* CoPdGe4 (cobalt palladium germanide) in R-3m, no. 166: DFT (PBEsol) density of states within about 0.2 eV of the Fermi level 0.351 states/eV per atom
* LaFe2C2 in I4/mmm, +4.5% biaxial strain in the (001) plane: DFT-LDA density of states within about 0.2 eV of the Fermi level 0.536 states/eV per atom, energy relative to the unstrained cell 51.06 meV/atom, mean in-plane stress, positive in tension 16.02 GPa